Ta3Pb (Pm-3n): calculated and measured properties

Band gap
- calculated, revPBE: 0.00 eV
- calculated, WC: 0.00 eV
- calculated, r2SCAN+rVV10: 0.00 eV
- calculated, DFT-PBEsol: 0.00 eV
- calculated, DFT-r2SCAN: 0.00 eV
- lab: 0 eV (a metal, no gap)